Simulation summary

r2SCAN meta-GGA run on La3Ru2Sn7 [Cmmm] finished: number of electrons in occupied 5d states per La atom = 2.2, normalized first moment of the occupied La 5d projected density of states about E_F = -2.27 eV, number of electrons in occupied 4f states per La atom = 0.2, normalized first moment of the occupied La 4f projected density of states about E_F = -1.35 eV, number of electrons in occupied 4d states per Ru atom = 7.6, normalized first moment of the occupied Ru 4d projected density of states about E_F = -2.13 eV
r2SCAN+U run on PbNpF6 [Fm-3m] finished: absolute value of the spin moment μ_S at the Np site (SOC included) = 2.46 Bohr magnetons, total spin magnetization with SOC = 2.87 μB per formula unit
r2SCAN meta-GGA run on HfTi2GaC [P4/mmm] finished: λ at the reflectance dip = 750 nm, minimum reflectance of the dip = 41 %
r2SCAN meta-GGA run on RhPtSn2 [P-3m1] finished: average QTAIM atomic volume of Rh = 19.1 Å3, average QTAIM atomic volume of Pt = 22.5 Å3, average QTAIM atomic volume of Sn = 18.4 Å3
r2SCAN meta-GGA run on Pt2CoGa [P4/mmm] finished: maximum local spin magnetic moment μ_spin within a sphere = 2.10 Bohr magnetons
r2SCAN meta-GGA run on PtSbSe [P3m1], Mössbauer hyperfine parameters of 121Sb finished: Sb isomer shift relative to InSb = -1.92 mm/s, nuclear quadrupole coupling constant of antimony = -3.41 mm/s, V_zz(Sb) = 7.77 ×10²¹ V/m², electric field gradient asymmetry η at the antimony nucleus = 0.00
r2SCAN meta-GGA run on LaY7O12 [C2/c] finished: number of electrons in occupied 2p states per O atom = 4.9, O 2p-band center vs. VBM (occupied states) = -1.35 eV
r2SCAN+rVV10 run on K4Tc2OCl10 [I4/mmm] finished: atomic volume = 25.0 Å³ per atom
r2SCAN meta-GGA run on BaPdAuGe2 [P4/nmm] finished: shortest Pd–Ge bond length = 2.59 Å, shortest Au–Ge bond length = 2.68 Å, shortest Ba–Ge bond length = 3.43 Å
r2SCAN meta-GGA run on Sc6Te2Se [C2/m] finished: elastic constant C11 = 97.7 GPa, elastic constant C12 = 56.6 GPa, elastic constant C13 = 48.6 GPa, elastic constant C22 = 130 GPa, elastic constant C23 = 51.8 GPa, elastic constant C33 = 131 GPa
r2SCAN meta-GGA run on VRhB3 [Cmcm] finished: absorption cross section per unit volume of a small sphere in water from 400 to 700 nm = 12 μm²/μm³, absorption cross section per unit volume of a small sphere in water from 700 to 1350 nm = 4.6 μm²/μm³
r2SCAN meta-GGA run on Ca3ZnPu2N6 [C2/m] finished: effective mass of electrons = 7.90 m₀
r2SCAN meta-GGA run on Ca8In2Ga [C2/m] finished: Ca 3d partial density of states at the Fermi level per eV per Ca atom = 0.24, In 5s partial density of states at the Fermi level per eV per In atom = 0.005, In 5p partial density of states at the Fermi level per eV per In atom = 0.12, Ga 4s partial density of states at the Fermi level per eV per Ga atom = 0.006, Ga 4p partial density of states at the Fermi level per eV per Ga atom = 0.14
r2SCAN meta-GGA run on Y2ZnGa2 [C2/m] finished: shortest Zn–Ga bond length = 2.53 Å, shortest Y–Ga bond length = 3.01 Å
r2SCAN meta-GGA run on ordered Ta0.5Nb0.5B [Amm2] finished: reflectivity at 450 nm = 43 %, reflectivity at 550 nm = 53 %, reflectivity at 633 nm = 56 %, reflectivity at 650 nm = 56 %
r2SCAN+rVV10 run on BaZnSe2 [Pmc21] finished: hole eff. mass (c direction) = 0.48 m₀, effective hole mass parallel to a = 2.6 m₀, effective hole mass parallel to b = 3.5 m₀
r2SCAN+rVV10 shifted to the HSE06 gap run on KHIF [Cm] finished: refractive index n for 589 nm light polarised at 34° to the c axis = 1.70, refractive index n along [010] at λ = 589 nm = 1.71, refractive index at 589 nm in a direction 36° from the a axis = 1.81
r2SCAN meta-GGA run on Ca3Fe2Ge7 [Cmmm] finished: V_zz(Fe) = 2.38 ×10²¹ V/m², electric field gradient asymmetry η at the iron nucleus = 0.53
r2SCAN meta-GGA run on SnB5O7F3 [Cmc21] finished: mean Bader effective charge Q_B of Sn = 1.66 e, mean Bader effective charge Q_B of B = 2.45 e, mean Bader effective charge Q_B of O = -1.62 e, mean Bader effective charge Q_B of F = -0.86 e
r2SCAN meta-GGA run on Pa2S3 [Pnma] finished: ΔE_f = -1.90 eV/atom
r2SCAN meta-GGA run on LaScZn17 [R3m] finished: g(E_F) = 0.22 per eV per atom
r2SCAN meta-GGA run on K2Au(HF2)F4 [P-1] finished: electron effective mass along a direction 16° from [101] = 35 m₀
r2SCAN meta-GGA run on Ca2Al2Sn2O9 [Pbcn] finished: unsigned quadrupole coupling constant (QCC) of Al = 3.49 MHz, highest Al NQR frequency = 0.996 MHz, V_zz(Sn) = 8.31 ×10²¹ V/m², electric field gradient asymmetry η at the tin nucleus = 0.87
r2SCAN+rVV10 run on C15H11Br2CuN2O [P-1] finished: energy above the convex hull = 272 meV atom⁻¹, cohesion energy = 5.09 eV/atom, density ρ = 2.14 g/cm3